Simulation summary

AgCuSe (copper silver selenide) (space group C2/m, No. 12)
functional: r²SCAN
resistivity times mean free path along worst axis: 505 ×10⁻¹⁶ Ω m²

BaMn2Sn2 (space group I4/mmm)
functional: r²SCAN
volume: 26.6 Å³ per atom